Calculated properties

Calculations on a surface Mo atom (bonded to 10 Mo, and to Cl of the adsorbate; level with the adsorbate-free surface's top heavy atom; one of 3 alike) beside reacted SiH3Cl (split into SiH2 (on Mo), H (on Mo) and Cl (on Mo)) on adsorbate-free Mo(110) (surface coverage 0.89 nm⁻²) with r2SCAN+rVV10 (remark: other products may be lower) yield a minimum Mo–Mo bond length of 2.67 Å, a length of the longest molybdenum–molybdenum bond of 3.15 Å and a Mo–Cl bond length to the adsorbate of 2.58 Å.
Calculations on Ta_{i} in ordered Mg0.5Zn0.5Se in P-4m2 (ordered alloy) with r2SCAN+rVV10 with HSE06 band edges (remark: a lower state may be missing; spin-orbit coupling matters here, and is left out; less sure for a partly filled d or f shell; a charge may not be stable; an unsure finite-size correction; the host's gap may be too narrow) yield a transition level (3+/4+) above E_v of 0.09 eV and a transition level (3+/4+) below E_c of 2.85 eV.
With r2SCAN+rVV10, we obtain for polar orthorhombic (Pca21) HfO2 with La on 6.25% of the cation sites and Ta on 6.25% of the cation sites ((001) film at 0% biaxial strain, one quasi-random Hf28La2Ta2O64 cell, uniform polarization reversal with oxygen crossing the cation planes, through Pbcm) a volume per cation site at the transition state of 33.11 Å3 and a theoretical band gap (at the transition state) of 4.16 eV.
With LDA on r2SCAN+rVV10 geometries, we obtain for a free-standing (101) slab of tetragonal (P42/nmc) ZrO2 with 6 cation layers (bare slab with 1 Ca replacing Zr in the second cation layer and 1 oxygen vacancy per 45 Å² in-plane cell, indices in the 3.6 × 3.6 × 5.2 Å basis) (remark: the same calculation in r2SCAN+rVV10 missed its lab check; the doped film is only metastable with the dopants in the middle; includes a rearrangement of a face with the dopants in the middle) an E_seg of Ca from mid-film, negative = favorable of -0.838 eV per Ca.
Calculations on an O vacancy near the interface of amorphous Al2O3 on amorphous SiO2 (5.2 Å into the amorphous Al2O3 from interface 1) with r2SCAN (remark: one site in one model; one charge is only metastable; the glass itself may hold the carrier; includes a wider rearrangement of the stack; the carrier is trapped on other atoms nearby; the same calculation in HSE06 missed its lab check) yield an E_t − E_v (0/-1), a-Al2O3 of 4.61 eV.
Calculations on the (Mn_{Ga} + B_{Ga}) complex in wurtzite GaN (charge +2, spin 1, about Cs symmetry, nucleus: Ga with 4 N at 1.93 to 2.03 Å, 3.19 Å from the atom with the most spin, mean of 2 alike) with HSE06 (remark: the isotropic part lacks core polarization) yield a gallium-69 hyperfine parameter along the principal axis of weakest coupling of 25.7 MHz, an intermediate-magnitude principal value of the ⁶⁹Ga hyperfine tensor of 26.0 MHz and a ⁶⁹Ga A-tensor eigenvalue of largest magnitude of 31.6 MHz.
Calculations on Hf on Si's site near the interface of orthorhombic Hf0.5Zr0.5O2(100) on amorphous SiO2 (1.0 Å into the amorphous SiO2 from interface 2, at a site bonded to 5 O) with HSE06 (remark: one site in one model; involves a charge at which the stack's own anions bond to each other; this method missed its lab check; includes rebonding) yield a ΔQ between the relaxed geometries of charge states +2 and 0 of 11.6 amu^½ Å.
With r2SCAN+rVV10, we obtain for a freestanding Hf0.5Zr0.5O2 membrane with (-111) faces and 6 cation layers, derived from the monoclinic P21/c polymorph (Hf and Zr in alternate planes, with 2 H2O taken up on each face, doped with 1 La for Hf and 1 interstitial H per 44 Å² cell, dopants in the outermost cation layer at the face with the higher vacuum level before doping) (remark: not checked against measurements) a solution energy relative to hexagonal La2O3, H2O and monoclinic HfO2 of -0.695 eV per La.
With r2SCAN on r2SCAN+rVV10 geometries, we obtain for a surface Ir atom (bonded to 9 Ir, and to C and Al of the adsorbate; 0.2 Å above the adsorbate-free surface's top heavy atom) beside the adsorbed product of the step AlHMe2 → AlMe2* + H* on adsorbate-free Ir(111) (surface coverage 0.98 nm⁻²) (remark: the product may have lower forms) a net Bader charge of the iridium atom in the ground state of -0.12 e and a Bader atomic charge q(Ir) in the core-hole final state, hole charge counted of -0.25 e.
With LC-ωPBE-D3(BJ)/SMD//B3LYP-D4, we obtain for the Si–H oxidation reaction between SiH3-H and H2SO5 in water (one-step oxidation mechanism, with 3 additional explicit waters, etchant as a preformed complex at 1 M) (remark: this method missed its lab check; the change with temperature is unreliable; B3LYP-D4 and ωB97M-V disagree, so the saddle may be misplaced) a per-bond log10 TST rate (rate in s⁻¹) for 1 M preassociated etchant at T = 80 °C of -14.0 and a per-bond log10 TST rate (rate in s⁻¹) for 1 M preassociated etchant at T = 130 °C of -11.5.
With r2SCAN+rVV10 on rescaled PBEsol geometries, we obtain for a (3 3 5)-oriented TiN surface in Fm-3m (Ti-terminated (111) terraces with unreconstructed steps, PBEsol-preferred edge termination at μ halfway between the pure-element limits, least-coordinated atom N with 3 neighbours, N-rich by 1.3 atoms per period relative to bulk plus terraces) (remark: not checked against measurements; a single point with large forces left, so relaxing it would change the energy; run without spin, though a magnetic state lies lower) a γ_surf (chemical potentials midway between the pure elements' limits) of 3.64 J/m2.
Calculations on gaseous PdMe2(PMe3) (name: dimethyl(trimethylphosphine)palladium) with binary-encounter-Bethe (BEB) theory on G0W0 levels//ωB97X-D3(BJ) (remark: not checked against measurements) yield a maximum total EI cross section of 28.7 Å² and an electron kinetic energy at the ionisation cross-section peak (E_peak) of 70 eV.
With r2SCAN+rVV10, we obtain for the band of the bend of SiH bonded to three Si (2 modes per cell) at the reacting site after the step Ge2H6(g) → Ge2H5* + H* (at the two atoms of one dimer (bare Si and bare Si)) on otherwise H-covered Si(001)-2×1 (2.4 nm² cell) (remark: the product may have lower forms) a harmonic band position averaged over modes with intensities as weights of 621 cm⁻¹ and a harmonic frequency ω of the deuterated analog (D for H) of 462 cm⁻¹.
With r2SCAN+rVV10, we obtain for single Ga atom on free-standing ML 1H-WS2 with an in-plane S divacancy, both vacancies in the top face at adjacent sites (adsorbed from above) a Bader effective charge of Ga, positive for electron loss of 0.37 e, a site-projected moment of Ga (Hirshfeld scheme) of 0.16 μB, a total magnetisation of 1 μB, a minimum Ga–S distance of 2.75 Å and a minimum Ga–W distance of 2.90 Å.
With r2SCAN + harmonic transition-state theory, we obtain for a C₃-back-bonded Si dangling bond near the polar-face interfaces of nitrided SiO2 with 4H-SiC (0.7 Å into the 4H-SiC from interface 1, the Si face, (0001), of 4H-SiC against nitrided SiO2, total charge 0, reaction: Si• + HCl → Si-Cl + H) (remark: one path at one site in one model; only H's modes are counted, with one too many at the saddle; no tunnelling; not checked against measurements) a forward H/D kinetic isotope effect at 125 °C of 1.8, a forward H/D kinetic isotope effect at 400 °C of 1.3, a reverse H/D kinetic isotope effect at 125 °C of 0.7 and a reverse H/D kinetic isotope effect at 400 °C of 0.9.
With r2SCAN, we obtain for an O atom (bonded to 3 In; 1.80 Å from the defect) at an O vacancy holding two H (charge +2; as one H on metal and a hydroxyl; the missing O was bonded to 2 In and 2 Ga; nearest metals Ga at 1.9 Å, In at 2.2 Å, In at 2.3 Å, Ga at 3.3 Å and Ga at 3.5 Å) in amorphous ternary oxide containing indium and gallium in a mole ratio of 2 to 1 (remark: such values missed their lab check; a learned potential made the glass) an electric quadrupole coupling constant C_Q of the O-17 nucleus of 4.16 MHz and an electric field gradient asymmetry parameter of 0.31.
Calculations on the surface reaction Zr(CH3)* → Zr(CH2)* + H* on aluminum-terminated D023-ZrAl3(110) with rev-vdW-DF2 (remark: this method missed its lab check; the barrier may be too low, as DFT didn't follow the whole path) yield an activation energy from the adsorbed reactant of 0.83 eV.
With RPBE on rescaled r2SCAN geometries, we obtain for a freestanding 0.17-nm-thick (010)-oriented thin film of PdSi in Pnma (1-atomic-layer slab) (remark: not checked against measurements; as cut, the layer is separate chains rather than a bonded sheet; partly reconstructed from the ideal cut) an energy per atom relative to the bulk crystal at 0 K of 1.403 eV atom⁻¹ and an excess energy normalized by the nominal surface area at 0 K of 1.28 J/m2.
With HSE06, we obtain for the N_O substitutional defect near the Al2O3/Al0.25Ga0.75N(0001) interface (amorphous Al2O3 side of interface 1, 1.0 Å in, Al0.25Ga0.75N Ga face (0001), bonded to 2 Al + 1 Ga) (remark: one site in one model; the defect moves or rebonds away from this site) a net spin magnetic moment in charge state +5 of 0.00 μB, a shortest bond distance from the N atom, to a neighbouring O, charge state +5 of 1.229 Å and an IAO charge of the N atom, charge state +5 of 0.37 e.
Calculations on a shorted capacitor of wurtzite Al0.67Sc0.33N (0001) between Ti-ended TiN(111) electrodes (8 cation planes thick, ordered alloy with zigzag chains of the rarer cation, rock-salt TiN strained to fit the film, single domain, with Y in place of all the outermost cations at its top interface, polarized toward the top interface) with RPBE on r2SCAN+rVV10 geometries (remark: not checked against measurements; the electrode is strained by up to 5.6%; an interface reacted) yield an out-of-plane electric field E_film (negative if opposed to the polarization P) of 1.6 MV/cm.
Calculations on B migration by the interstitial mechanism in Ni2Al3 in P-3m1 (at rest B takes a site of Ni and pushes that atom out, in the fastest direction, within the (001) plane) with r2SCAN+rVV10 + harmonic transition-state theory on rescaled r2SCAN geometries and vibrations (remark: not checked against measurements; the lowest interstitial has a host atom off its site, which may take a high barrier to reach; in the undisturbed crystal it would dissolve less, bind to vacancies more strongly and perhaps move faster; reaching this path from the most stable site may cost more) yield a base-10 logarithm of the diffusivity D (m²/s) at 100 °C of -19.4, a base-10 logarithm of the diffusivity D (m²/s) at 400 °C of -13.9, a base-10 logarithm of the diffusivity D (m²/s) at 800 °C of -11.3, an Arrhenius activation energy E_a of diffusion at 400 °C of 0.92 eV and a base-10 logarithm of the Arrhenius prefactor for diffusion in m²/s at 400 °C of -7.0.
With r2SCAN on HSE06 geometries, we obtain for Ga on Si's site next to interstitial F in 4H-SiC in P63mc (4H polytype, charge -1, spin 1/2, on the hexagonal site of Si, about C1 symmetry, nucleus: Ga with 3 C at 1.93 to 2.00 Å and 1 F at 1.95 Å, part of the defect, 2.51 Å from the atom with the most spin) (remark: this charge is never the stable one) a nuclear quadrupole coupling constant (NQCC) of gallium-69 of 85.5 MHz and an integrated spin magnetization in the atom's Voronoi volume of 0.041 electrons.
Calculations on an adsorbed Pt monomer on Al(111) stretched biaxially by 1.5% with transition-state theory on r2SCAN+rVV10 (remark: not checked against measurements; the adatom is metastable, as it's lower once it enters or rearranges the surface; the prefactor is assumed, and may be tenfold off; only a scale, as the barrier is under 3 kT) yield an adatom hop rate per path along the easy diffusion direction at 25 °C of 3.4e+11 s⁻¹, an adatom hop rate per path along the easy diffusion direction at 100 °C of 7.5e+11 s⁻¹, an adatom hop rate per path along the easy diffusion direction at 250 °C of 2.1e+12 s⁻¹ and an adatom hop rate per path along the easy diffusion direction at 400 °C of 3.8e+12 s⁻¹.
With HSE06 ΔSCF on r2SCAN+rVV10 geometries, we obtain for a Si atom (in SiH2; bonded to 2 H, and to 2 O of the surface) of reacted SiH2Cl2 (split into SiH2 (on O) and 2 × Cl (on Ga)) on clean (010) surface of β-Ga2O3 (surface coverage 0.73 nm⁻²) (remark: not checked against measurements; the surface is metastable, as it has a lower form; other products may be lower) a chemical shift of the silicon 2p3/2 binding energy relative to Si with 2 H and 2 Cl neighbours in SiH2Cl2 vapour of -0.88 eV.
With r2SCAN, we obtain for an O atom (bonded to 2 In, 1 Ga and 1 Zn; 3.82 Å from the defect) at an O vacancy holding one H (charge -1; as H on metal; the missing O was bonded to 3 In; nearest metals In at 2.1 Å, In at 2.6 Å, In at 2.6 Å, Ga at 2.6 Å and Ga at 3.1 Å) in amorphous In-Ga-Zn-O (In:Ga:Zn = 2:1:3) (remark: such values missed their lab check; a learned potential made the glass; the structure isn't a minimum in HSE06; it may ionize in a larger cell; metals trap two of the electrons, and in HSE06 such forms are almost never as stable as charge +1) an electric quadrupole coupling constant C_Q of the O-17 nucleus of 1.83 MHz and an electric field gradient asymmetry parameter of 0.84.
With r2SCAN+rVV10, we obtain for the band of the symmetric C-H stretch of CH3 bonded to O (3 modes per cell) at the reacting site after the step Hf-O-H* + Ti(OMe)4 → Hf-O-Ti(OMe)3* + MeOH (earlier: HfCl4 binds at O-H and loses Cl as HCl, then H2O replaces the grafted group's Cl with OH, releasing HCl (three times)) on (101) surface of α-cristobalite SiO2 with 4.9 Q³ silanols/nm² (1.6 nm² surface cell) (remark: not checked against measurements; the product may have lower forms) an IR intensity per cell with the field normal to the surface of 63 km/mol.
Calculations on an interstitial O2 molecule in amorphous In-Ga-Zn oxide (In:Ga:Zn = 1:1:2) with HSE06 (relaxed in HSE06) (remark: a learned potential made the glass; not checked against measurements; it may sooner change its charge at most sites; a lower hop is often missed; one hop doesn't show how mobile it is; the sites that gave a value needn't be typical) yield a standard deviation across sites adjoining voids of the lowest barrier height ΔE‡ for one-step relocation of O2 (net charge 0) of 0.47 eV.
Calculations on a free-standing (001) slab of polar orthorhombic (Pca21) Hf0.5Zr0.5O2 with 6 cation layers (polar c axis, alternating Hf and Zr planes, 4 H2O adsorbed on each surface per 26 Å² cell, surfaces labeled by the as-cut polarization) with r2SCAN+rVV10 (remark: not checked against measurements; the film left that phase as it relaxed, and what it became depends on the search; some molecules are loosely bound and turn easily; sensitive to the arrangement of H) yield a vacuum level of the positively polarized surface relative to the negatively polarized surface of -1.52 eV.
With HSE06, we obtain for P on Ge's site next to a vacancy of Ge in α-quartz GeO2 in P3121 (in its lowest form at each charge) (remark: depends on the cell's size; not checked against measurements) a lowest principal elastic dipole moment at charge -1 and E_F = E_v (positive sign: defect expands the lattice) of -22.9 eV, an elastic dipole tensor, middle principal component, q = -1, E_F at VBM, positive if the defect expands the lattice of -5.4 eV and a largest principal value of the elastic dipole tensor in charge state -1 with the Fermi level at the VBM (positive for lattice expansion) of 2.5 eV.
With r2SCAN+rVV10, we obtain for β-Si3N4(0001) with 6.0 OH and 6.0 NH per nm², after adsorbing 5.3 HF per nm² (1.50 nm² cell) (remark: a rebuilt layer, which a real surface needn't reach; from a provisional projection; the starting surface has a lower form) an initial-state average ICOHP of the back bonds to Si left unbroken, for surface N that gains 1 added H neighbours of -8.24 eV and an avg. ICOHP (N–Si back bonds, intact), after modification, surface N bound to 1 added H of -8.63 eV.
Calculations on a recoiling In atom in InGaAs2 (CuAu-ordered zinc blende structure, bonded to 4 As, 144-atom cell at 0 K, kicked along [1 0.68 -0.52], 62° from pointing at a bonded neighbour, on a line that passes 1.3 Å from the As atom 4.7 Å ahead) with r2SCAN molecular dynamics (remark: not checked against measurements) yield a displacement threshold energy E_d for creating a stable defect of any kind of 10.4 eV and a minimum recoil energy to create a vacancy–interstitial pair of either the recoiling atom or another atom of 10.4 eV.
With r2SCAN with half a core hole, we obtain for an O atom (neighbours Ga at 1.81 Å (which has 4 O), Ga at 1.89 Å (5 O), Ga at 2.02 Å (5 O)) in amorphous Ga-Zn oxide (Ga:Zn = 5:1) (defect-free, quenched sample 1, 1 eV broadening, energy scale calibrated to ZnO's measured peak) (remark: not checked against measurements; a learned potential made the glass) an O K-edge XAS peak cross-section (1st of 3 peaks) of 1.21 Mb, an O K-edge XANES peak height (absolute cross section, 2nd of 3 peaks) of 0.82 Mb and an O K-edge XANES peak cross-section (peak 3 of 3) of 0.57 Mb.